Tl₂Te₅ (space group Cmc2₁)
functional: rev-vdW-DF2
mean atomic volume: 35.1 Å^3/atom

ZnSnBi₂ (space group Pmmn)
functional: MACE-MPA-0 (machine-learned potential)
mean atomic volume: 28.2 Å^3/atom

chalcopyrite cadmium tin phosphide (space group I4̄2d)
functional: r2SCAN
mean atomic volume: 25.5 Å^3/atom

Ir₇Al₃ (space group C2/m), (010) biaxial strain, ε = +2%
functional: PET-OMat-S (machine-learned potential)
mean atomic volume: 14.5 Å^3/atom